Calculated properties

elementary step Si(CH3)(OC(CH3)(CHC(CH3)(O)))* → SiOC(CH3)(CHC(CH3)(O))* + CH3* over Pt(111) by optB88-vdW//rev-vdW-DF2 (remark: the same calculation in rev-vdW-DF2 missed its lab check; the barrier may be too low, as DFT didn't follow the whole path) → transition-state energy relative to the adsorbed reactant 1.48 eV